Compound, Space group, Case, Functional, Remark, Result
"Si0.5Ge0.5(100)-(2×1), with one H on each dimer atom", -, "reaction Si-H* + PH3 → Si-PH2* + H2, 1.22 nm² cell, gas at 10 Pa", transition-state theory on optB88-vdW//r2SCAN+rVV10, r2SCAN+rVV10 missed its lab check on sticking probabilities; one random arrangement of the alloy; with estimated vibrations, "log10 of the net rate per site in s⁻¹ at 150 °C, for this reaction in the absence of competing ones -20.6; log10 of the net rate per site in s⁻¹ at 250 °C, for this reaction in the absence of competing ones -16.4; log10 of the net rate per site in s⁻¹ at 350 °C, for this reaction in the absence of competing ones -13.6; log10 of the net rate per site in s⁻¹ at 450 °C, for this reaction in the absence of competing ones -11.5"
Cl_O in a stack of (001)-oriented m-HfO2 between (001)-oriented TaN electrodes, -, "2.2 Å from the electrode's outer plane at interface 1, at a site bonded to 2 Hf + 1 Ta, 7.5×10¹³ per cm²", r2SCAN meta-GGA, one site in one model; only its sign was checked against measurements, shift of the metal/oxide barrier for electrons (positive toward higher effective work function) -0.27 eV
Ru2Al3, I4/mmm, "Al vacancy, site of multiplicity 2 and symmetry 4/mmm", r2SCAN + dilute-defect thermodynamics, this method missed its lab check on diffusion in compounds; uses lower magnetic states in which it wasn't relaxed, "effective defect formation energy E_f,eff from the local Arrhenius slope of concentration at 300 °C, stoichiometric compound 3.72 eV; apparent defect formation energy at 300 °C, 0.2 at.% excess Al 4.46 eV; apparent defect formation energy at 300 °C, 0.2 at.% excess Ru 2.98 eV"
gas-phase dissociative electron attachment e⁻ + InCl2(NEtMe) → InCl2⁻ + NEtMe, -, -, PBE0-D3(BJ)//ωB97X-D3(BJ), not checked against measurements, thermochemical threshold at 0 K -1.01 eV
hydroxylated α-Al2O3(0001) (15.3 bridging OH/nm²), -, "ordered monolayer of the aminosilane C10H17NSi (O-H* + R-SiMe2(NMe2) → O-SiMe2R* + HNMe2, R = phenyl)", BEEF-vdW on rev-vdW-DF2 geometries, "not checked against measurements; a small difference, which magnifies errors; at one density or more, includes a rearrangement of the surface", energy change per molecule added on taking the packing density from 2.56 to 3.41 per nm² (negative if energy is released) 5.0 eV
CHF3/m-HfO2(-111) (clean surface), -, "coverage 0.76 per nm², intact", r2SCAN+rVV10, -, minimum F-Hf distance between adsorbate F and surface Hf 2.49 angstrom; largest-magnitude change in C-F bond length on adsorption (signed) 0.040 angstrom; largest-magnitude change in C-H bond length on adsorption (signed) 0.005 angstrom
α-quartz silica, -, "Si self-interstitial (Si_i), charge +1, spin 1/2, about C1 symmetry, nucleus: O with 2 Si at 1.60 to 1.64 Å, 2.78 Å from the atom with the most spin", HSE06 hybrid DFT, the state is in doubt, isotropic ¹⁷O hyperfine constant A_iso -34.7 MHz; b(¹⁷O) in A∥ = a + 2b -7.41 MHz; ¹⁷O nuclear quadrupole coupling e²Qq/h -5.34 MHz; quadrupolar asymmetry parameter ηQ 0.08; spin density integrated over the atom's Voronoi cell 0.066 electrons; site-projected net spin of s character (PAW sphere) 0.004 electrons
the gas-phase dissociative ionization e⁻ + Mo(C6H6)(CO)3 → Mo(CO)3 + C6H6⁺ + 2 e⁻, -, -, ωB97M-V//ωB97X-D3(BJ), not checked against measurements, thermochemical threshold at 0 K 11.73 eV
Mo(PhEt)2 adsorbed on Mo(110) precovered with 0.6 PhEt per nm², -, "1.75 nm² cell, PhEt: ethylbenzene", rev-vdW-DF2, -, "net adsorbate charge (Bader partitioning of the electron density) -0.73 e; work function change upon adsorption, ΔΦ -0.65 eV; ω_max of the adsorbate (harmonic) 3091 cm⁻¹"
bare TiN(100) surface, -, "reaction [C6H6N]* + Mo(NtBu)2(NMe2)2 → NMe2* + [C6H6N]Mo(NtBu)2(NMe2) (Mo(NtBu)2(NMe2)2 = bis(tert-butylimido)bis(dimethylamido)molybdenum) at a full inhibitor layer of aniline (bound by aniline → C6H6N* + ½ H2; 4.5 per nm²), 1.78 nm² cell", rev-vdW-DF2//r2SCAN+rVV10, "not checked against measurements; from a constrained structure, not a true saddle", transition-state energy relative to the separated reactants 5.60 eV
B2 ruthenium monosilicide, -, -, RPBE, not checked against measurements, "square of the Drude plasma energy, (ħω_p)² 32.0 eV²"
IGZO, P2/m, "N in an interstitial position (N_i), with its cations ordered, net spin 0 μB at charge +5 and 1 μB at charge +4", HISS, one charge is never the lowest (negative U); an unsure charge correction; this method missed its lab check, ε(+4/+5) − Ev 0.75 eV; Ec − ε(+4/+5) 3.30 eV
"Tc–Cd pair (neutral atoms, isolated)", -, "lowest electronic state found, relative to the separate atoms", scalar-relativistic LDA, not checked against measurements, pair interaction energy at an interatomic distance of 2.4 Å -0.555 eV; pair interaction energy at an interatomic distance of 2.6 Å -0.832 eV
"Se–Pt pair (neutral atoms, isolated)", -, "lowest electronic state found, spin-unrestricted", scalar-relativistic r2SCAN, -, expectation value of the total spin-squared operator S² at r = 0.35 Å 0.85; expectation value of the total spin-squared operator S² at r = 0.4 Å 0.00; expectation value of the total spin-squared operator S² at r = 0.45 Å 0.00; expectation value of the total spin-squared operator S² at r = 0.5 Å 0.00; expectation value of the total spin-squared operator S² at r = 0.6 Å 0.00; expectation value of the total spin-squared operator S² at r = 0.7 Å 0.00
diamond cubic Si, Fd-3m, "Al on Si's site next to Sb on Si's site, charge 0", r2SCAN meta-GGA, such values missed their lab check; one k-point can split like atoms by about 0.3 eV; the frozen core may make Si's shifts 10 to 20% too large, "initial-state EB(defective) − EB(pristine) for Si 2p, averaged over 3 atoms 3.0 Å from the defect center -0.54 eV; initial-state EB(defective) − EB(pristine) for Si 2p, averaged over 3 atoms 3.2 Å from the defect center 0.30 eV; initial-state EB(defective) − EB(pristine) for Si 2p, averaged over 5 atoms 4.0 Å from the defect center -0.04 eV; initial-state EB(defective) − EB(pristine) for Si 2p, averaged over 3 atoms 4.8 Å from the defect center -0.10 eV"
a free-standing (110) film of 4 cation layers cut from rutile (P42/mnm) SnO2, -, "at +2% biaxial strain, bare", one-shot HSE06 on r2SCAN+rVV10 orbitals and geometries, not checked against measurements; a one-shot gap may be too wide; the k-mesh can miss a band edge, electron affinity averaged over both surfaces 6.42 eV; computed electronic band gap (counting any surface states) 2.2 eV
adsorbed Ru cluster of size n = 5 on Ti(0001), -, "lowest form found, unreacted with the surface", RPBE, "the same calculation in r2SCAN+rVV10 missed its lab check; a larger cell may hold a lower, longer shape; the slab's magnetism may be an artefact", cluster binding energy per atom vs. separated adatoms on the surface (positive = bound) -0.06 eV; dissociation energy for loss of one atom as an isolated adatom -0.11 eV; energy per atom above the bulk-metal reference -0.33 eV; Eb/n relative to isolated gas-phase atoms (positive = bound) 6.30 eV; fragmentation energy into adsorbed clusters of 3 and 2 atoms -0.01 eV
wurtzite ZnO, P63mc, "Ag on Zn's site, net spin 2 μB at charge +1 and 1 μB at charge 0", HISS, "such barriers missed their lab check, and real ones can be far lower", "Marcus activation energy for electron capture by the defect in charge state +1 2.00 eV; classical barrier for hole capture at charge state 0 (configuration-coordinate diagram) 0.01 eV; ΔEb for h⁺ capture (Marcus), initial charge state 0 0.01 eV"
the gas-phase ligand exchange Ru(CH3)Cp(CO)2 + AlH3 → RuHCp(CO)2 + AlH2(CH3), -, -, ωB97X-D3(BJ), -, entropy of the singlet transition state relative to the separated reactants at 298 K and 1 bar -151.4 J/(mol K); ZPE(TS) − ΣZPE(isolated reactants) for the singlet path 4.3 kJ/mol
non-crystalline Si3N4 with 4.3 surface NH2 and 4.3 surface NH per square nanometer, -, "reaction N-H* + Ru(tmm)(CO)3 → N-Ru(CO)3(tmm·H)* (Ru(tmm)(CO)3 = tricarbonyl(trimethylenemethane)ruthenium) at a full inhibitor layer of trichloro(propyl)silane (bound by Si(nPr)Cl3 + H* → SiC3H7Cl2* + HCl; 2.6 per nm²), 1.16 nm² cell, gas at 10 Pa", transition-state theory on HSE06-D3(BJ)//r2SCAN+rVV10, "not checked against measurements; a higher saddle may lie on the way; from a constrained structure, not a true saddle; its edge-sharing tetrahedra may be unusually reactive; one patch of a glass that a learned potential made; the slab has a lower form; with estimated vibrations", base-10 logarithm of the unimolecular rate constant from the adsorbed state in s⁻¹ at 250 °C -15.7
CsHg, P-1, "r2SCAN structure, axes a < b < c", LAK + Boltzmann transport with a constant mean free path, not checked against measurements, "[ρ(B) − ρ(0)]/ρ(0) (orbital, B ⊥ J, mean of three axes, Bλ = 100 T nm) 2.7 %; [ρ(B) − ρ(0)]/ρ(0) (orbital, B ⊥ J, mean of three axes, Bλ = 1000 T nm) 60 %; relative resistivity change from orbital motion in a longitudinal magnetic field, averaged over three axes at Bℓ = 100 T nm 1.5 %; relative resistivity change from orbital motion in a longitudinal magnetic field, averaged over three axes at Bℓ = 1000 T nm 27 %"
Al(CH3)ClF* → AlClF* + CH3* on Al-terminated Al3Ti(110), -, -, harmonic transition-state theory on RPBE//rev-vdW-DF2, -, "decadic logarithm of the forward rate coefficient in s⁻¹ at 200 °C 8.0; decadic logarithm of the forward rate coefficient in s⁻¹ at 300 °C 8.7; decadic logarithm of the forward rate coefficient in s⁻¹ at 400 °C 9.2; log10 of the reverse rate constant in s⁻¹ at 300 °C, per site at unit coverages 11.0; reactive sticking coefficient at 300 °C (log10) -0.2"
CuAl2, I4/mcm, "jump of one host Al atom into a neighboring Al vacancy, 2.7 Å jump with fractional vector -0.32, -0.32, 0", DFT (PBEsol), not checked against measurements, migration energy Em 0.47 eV
diamond (carbon), -, -, HSE06 (partly with r2SCAN force constants) + Boltzmann transport (3- and 4-phonon scattering), only informally compared with measurements, "κL (300 K, isotopically pure) 3630 W m⁻¹ K⁻¹"